We ran r2SCAN+U on Ba5Fe3W2O15 (C2/m) and found that its mean Bader basin volume (Ba) is 21.0 Å³, its mean Bader basin volume (Fe) is 8.3 Å³, its mean Bader basin volume (W) is 8.4 Å³ and its mean Bader basin volume (O) is 12.5 Å³.